First-principles data

The (001) surface of Sc6MnGa5 [Immm] (6.9 Å film) was studied in r2SCAN meta-GGA, where its density of states within about 0.2 eV of the Fermi level equals 0.638 states/eV per atom.

Within DFT (PBEsol), a (001)-cut slab of NbV6Mo2 (about 9 Å thick (on the ordered crystal's own axes), with Ta for the outermost V) is found to have a density of states within about 0.2 eV of the Fermi level of 1.319 states/eV per atom.

CoGe [Pnma] was studied in r2SCAN meta-GGA, where its density of states within about 0.2 eV of the Fermi level equals 0.738 states/eV per atom.

Within SOGGA, Y2SnC (11-20) [R-3m] (3.6 Å film) is found to have a density of states within about 0.2 eV of the Fermi level of 0.463 states/eV per atom.

TiIn2 (010) [Cmmm] (13.1 Å film) was studied in BEEF-vdW, where its density of states within about 0.2 eV of the Fermi level equals 0.547 states/eV per atom.

The (100) surface of PtNi2Cu5 [I4/mmm] (5.4 Å film) was studied in DFT (PBEsol), where its density of states within about 0.2 eV of the Fermi level equals 1.054 states/eV per atom, its spin polarisation near the Fermi level equals -59.38 % and its largest spin moment on one atom equals 0.439 μB.

Within HSE06 hybrid DFT, the (001) surface of V5Al2 [C2/m] (19.9 Å film) is found to have a density of states within about 0.2 eV of the Fermi level of 0.643 states/eV per atom.

Within r²SCAN+D3(BJ), a two-dimensional crystal of ZrTe2 [R-3m] (4 layers) is found to have a density of states within about 0.2 eV of the Fermi level of 0.219 states/eV per atom.

TaFeGe [P-62m] was studied in DFT (PBEsol), where its density of states within about 0.2 eV of the Fermi level equals 0.784 states/eV per atom, its shear modulus (Hill average) equals 106.5 GPa, its Young's modulus (Hill average) equals 277.9 GPa, its elastic constant C11 equals 365.6 GPa, its elastic constant C12 equals 160.6 GPa and its elastic constant C13 equals 183.8 GPa.

Within BEEF-vdW, a (010)-cut slab of Sc3As2S (about 8 Å thick, with Ga for the outermost Sc) is found to have a density of states within about 0.2 eV of the Fermi level of 0.290 states/eV per atom.

Pt3Te2 (0001) [R32] (10.6 Å film) was studied in SCAN+rVV10, where its density of states within about 0.2 eV of the Fermi level equals 0.469 states/eV per atom.

Within vdW-DF-cx, Sc3RuAl3Sn2 (10-10) [P-62m] (18.0 Å film) is found to have a density of states within about 0.2 eV of the Fermi level of 0.436 states/eV per atom.

Within HSE06 hybrid DFT, CaMnSb2 (101) [P4/nmm] (4.0 Å film) (remark: not the ground state) is found to have a density of states within about 0.2 eV of the Fermi level of 0.334 states/eV per atom and a largest spin moment on one atom of 4.379 μB.

Within DFT (PBEsol), Zr2Ta2Rh (110) [I4/mmm] (4.7 Å film) is found to have a density of states within about 0.2 eV of the Fermi level of 1.301 states/eV per atom.

Within r2SCAN meta-GGA, a (100)-cut slab of La5Ir2Zn5 (about 12 Å thick (on the ordered crystal's own axes)) is found to have a density of states within about 0.2 eV of the Fermi level of 0.853 states/eV per atom.

Ti3NiS6 (11-20) [R-3] (11.5 Å film) was studied in r²SCAN+rVV10, where its density of states within about 0.2 eV of the Fermi level equals 0.376 states/eV per atom.

ordered Ta0.5Nb0.5C (100) [P4/nmm] (4.7 Å film) was studied in r²SCAN+SOC, where its density of states within about 0.2 eV of the Fermi level equals 0.589 states/eV per atom.

Fe6Co (11-20) [R-3] (10.5 Å film) was studied in DFT (PBEsol), where its density of states within about 0.2 eV of the Fermi level equals 0.974 states/eV per atom, its spin polarisation near the Fermi level equals -6.86 % and its largest spin moment on one atom equals 2.746 μB.

Within HSE06 hybrid DFT, a (001)-cut slab of YSc2Te4 (about 13 Å thick (on the ordered crystal's own axes), with S for the outermost Te) is found to have a density of states within about 0.2 eV of the Fermi level of 0.482 states/eV per atom.

Within r2SCAN meta-GGA, L10 VIr (101) (8.7 Å film) is found to have a density of states within about 0.2 eV of the Fermi level of 0.796 states/eV per atom.

Ni6SnTeSe (100) [I4mm] (7.4 Å film) was studied in DFT (PBEsol), where its density of states within about 0.2 eV of the Fermi level equals 0.840 states/eV per atom.

Within DFT (PBEsol), Ti4N5 (100) [I4/m] (9.9 Å film) is found to have a density of states within about 0.2 eV of the Fermi level of 0.182 states/eV per atom.

The (010) surface of Y6GeTe3Se2 [C2/m] (6.2 Å film) was studied in r²SCAN+SOC, where its density of states within about 0.2 eV of the Fermi level equals 0.467 states/eV per atom.

SrIrSi (001) [P2_13] (12.9 Å film) was studied in HSE06 hybrid DFT, where its density of states within about 0.2 eV of the Fermi level equals 0.387 states/eV per atom.

AuCu (110) [Pm-3m] (6.5 Å film) was studied in r2SCAN meta-GGA (remark: doubtful), where its density of states within about 0.2 eV of the Fermi level equals 0.292 states/eV per atom.

Within DFT (PBEsol), Co2Ag (10-11) [P-3m1] (4.5 Å film) is found to have a density of states within about 0.2 eV of the Fermi level of 1.092 states/eV per atom, a spin polarisation near the Fermi level of -68.93 % and a largest spin moment on one atom of 1.814 μB.

A two-dimensional crystal of TiSTe [P2/m] (1 layer) was studied in DFT-LDA, where its density of states within about 0.2 eV of the Fermi level equals 0.290 states/eV per atom.

Within HSE12s, NiB4 [R-3m] is found to have a density of states within about 0.2 eV of the Fermi level of 0.103 states/eV per atom.

Within r2SCAN meta-GGA, the (010) surface of FeNiB2 [P21/m] (4.5 Å film) is found to have a density of states within about 0.2 eV of the Fermi level of 0.432 states/eV per atom, a spin polarisation near the Fermi level of 10.73 % and a largest spin moment on one atom of 2.170 μB.

A (001)-cut slab of Au5Zn2Ga2 (about 10 Å thick (on the ordered crystal's own axes), with Cu for the outermost Au) was studied in DFT (PBEsol), where its density of states within about 0.2 eV of the Fermi level equals 0.272 states/eV per atom.

CaPdAuAg (100) [I-4m2] (6.3 Å film) was studied in r2SCAN meta-GGA (remark: doubtful), where its density of states within about 0.2 eV of the Fermi level equals 0.358 states/eV per atom.

A (11-20)-cut slab of AuBi2As (about 10 Å thick (on the ordered crystal's own axes)) was studied in vdW-DF3-opt1 (remark: doubtful), where its density of states within about 0.2 eV of the Fermi level equals 0.441 states/eV per atom.